1. Gd2CoGa4Al4 in P4/mmm, No. 123: MACE-MPA-0 (machine-learned potential) formation energy -0.44 eV/atom
2. TaMoCN in Cm, No. 8: rVV10 density of states at the Fermi level 0.134 states/eV per atom
3. rutile germanium dioxide: PW91 lowest optical phonon at the zone centre (negative if imaginary) 91.64 cm⁻¹
4. Cd3S2Se in P3m1, No. 156: Stillinger-Weber (force field) volume 25.8 Å³/atom
5. Sn3Ge4Si3 in Cm, No. 8: r2SCAN shortest distance from Sn to its first shell of neighbours 2.566 Å, longest distance from Sn to its first shell of neighbours 2.781 Å
6. Ge7Si in P3m1: SCAN (remark: doubtful: it includes the strain energy of another functional's geometry) formation energy 0.02 eV/atom
7. GaAlN2 in P3m1, No. 156, -1% biaxial strain in the (0001) plane: PBE energy relative to the unstrained cell 3.049 meV/atom, mean in-plane stress, positive in tension -4.411 GPa
8. Pb3HfNb2O9 in Cmmm, +1% biaxial strain in the (001) plane: WC volume 13.7 Å³/atom
9. Pb8S6SeTe in R-3m: SCAN volume 27.5 Å³/atom
10. HfZrN2 in P4/mmm, No. 123: PBEsol volume 11.6 Å³/atom
11. InGaSeTe in P4mm, No. 99: r2SCAN (remark: doubtful: it includes the strain energy of another functional's geometry) formation energy -0.02 eV/atom
12. InGa4As5 in I-4, No. 82: r2SCAN formation energy -0.44 eV/atom